DFT results

crystal & case & method & remark & result \\
\hline
low-density amorphous InGaZnO4 (5.53 g/cm³) containing one interstitial O2 molecule & void-adjacent site where it sits as triplet O2 in charge state 0, neither O bonded to a metal, EF at the CBM, relative to O2 gas & HISS & a learned potential made the glass; not checked against measurements, and a related check on crystals missed; without dispersion; one site in one model; includes a lasting rearrangement of the glass & E_form, charge state 0 0.46 eV; E_form, charge state -2 -1.76 eV \\
a-SiO2, surface OH number density = 4.1 per nm² & etch step (*O)3Si(OH) + HCl(g) → (*O)3SiCl + H2O(g) (HCl replacing OH), at one SiO₄ unit with initial-state Si–O distances of 1.59, 1.61, 1.64 and 1.65 Å, lateral cell area 1.45 nm² & transition-state theory on RPBE//r2SCAN+rVV10 & r2SCAN+rVV10 missed its lab check on barriers; a lower path may exist; one patch of a glass that a learned potential made; one site of one small amorphous model; the surface is metastable, as it has a lower form & log10 of the reaction rate per free site (s⁻¹) from the gas at 1 Torr and 25 °C -23.5; log10 of the reaction rate per free site (s⁻¹) from the gas at 1 Torr and 250 °C -12.3; log10 of the reaction rate per free site (s⁻¹) from the gas at 1 Torr and 600 °C -6.3; log10(k/s⁻¹) from the adsorbed state at 25 °C -15.7 \\